β-Si3N4(0001) with 6.0 OH and 6.0 NH per nm², carrying the product of O-H* + Ru(cymene)(chd) → O-Ru(cymene)(chd·H)*, reaction Ru(cymene)(chd·H)* + H2 → RuH(cymene)(chd·H)* + H* (with that H on an atom that held the fragment), 1.50 nm² cell by r2SCAN+rVV10 (remark: the slab has a lower form) → Bader charge on the reacting O atom in the transition state -1.57 e, Bader charge on the reacting Ru atom in the transition state 0.85 e
a-HfO$_{2}$ (6.7 OH/nm²), reaction Hf(NMe2)4 → HfC8H24N4(H)* (in which the surface's O-H bond parts, with what it took from the surface in brackets; Hf(NMe2)4 = tetrakis(dimethylamido)hafnium) at a full inhibitor layer of butanoic acid (bound by nPrCOOH + OH* → C4H7O2* + H2O; 5.0 per nm²), less one molecule per cell,, slab cell with a surface area of 1.19 nm² by r2SCAN+rVV10 (remark: one patch of a glass that a learned potential made) → Bader charge on the reacting O atom in the transition state -1.33 e, Bader charge on the reacting H atom in the transition state 0.56 e, Bader charge on the reacting N atom in the transition state -1.18 e
a-InGaZnO$_{4}$ (6.9 OH/nm²), reaction Hf(MeCp)2Me(OMe) → Hf(MeCp)2(OMe)* + Me* (with one of the surface's OH pulled off it and onto the Hf in the product's settled form, so that the unit has no bond to the surface; Hf(MeCp)2Me(OMe) = methoxo(methyl)bis(methylcyclopentadienyl)hafnium), slab cell with a surface area of 1.16 nm² by r2SCAN+rVV10 (remark: one patch of a glass that a learned potential made; the slab has a lower form) → Bader charge on the reacting O atom in the transition state -1.27 e, Bader charge on the reacting Ga atom in the transition state 1.95 e, Bader charge on the reacting Hf atom in the transition state 2.33 e, Bader charge on the reacting C atom in the transition state -0.53 e
methyl-terminated amorphous SiO$_{2}$ with residual OH (2.8 Si-CH$_{3}$ and 1.4 OH per nm²), a model of SiOCH, reaction O-H* + Si(NCO)4 → O-Si(NCO)3* + HNCO, slab cell with a surface area of 1.45 nm² by r2SCAN+rVV10 (remark: one patch of a glass that a learned potential made; the slab may have a lower form) → Bader charge on the reacting O atom in the transition state -1.57 e, Bader charge on the reacting H atom in the transition state 0.64 e, Bader charge on the reacting Si atom in the transition state 3.30 e, Bader charge on the reacting N atom in the transition state -1.63 e